Calculated properties

Crystal  Case  Method  Remark  ΔG_rxn at 25 °C [kJ/mol]
reaction of ZrF3(OSi(OH)3) with H2O in water to yield Si(OH)4 and ZrF3(OH)  1 M in pure H2O, no dissociation, no explicit solvent waters  PBE0-D3(BJ)/SMD//B3LYP-D4  checked against only a few measurements  3.8